OFR2 gives the nickel gallium sulfide NiGa2S4 in No. 12 (-3% uniaxial deformation along [010]) a largest local spin magnetic moment μ_spin of 1.257 μB.